Simulation summary

formula & space group & case & theory & remark & distance between the Ni-Al neighbours that the load stretches most (at 17.5% shear strain) [Å] & distance between the Ni-Al neighbours that the load stretches most (at 21% shear strain) [Å] & distance between the Ni-Al neighbours that the load stretches most (at 24.5% shear strain) [Å] & distance between the Ni-Al neighbours that the load stretches most (at 28% shear strain) [Å] & distance between the Ni-Al neighbours that the load stretches most (at 29.8% shear strain) [Å] & distance between the Ni-Al neighbours that the load stretches most (at 31.5% shear strain) [Å] \\
\hline
trigonal Al₃Ni₂ & P3̄m1 & D5₁₃ lattice, sheared in [1̄21̄0] on (101̄1) with the cell free to relax all other stresses & DFT-r2SCAN & the indices depend on the axes' setting, which may be turned 180° about c from the usual one & 2.768 & 2.845 & 2.943 & 3.079 & 3.150 & 3.264 \\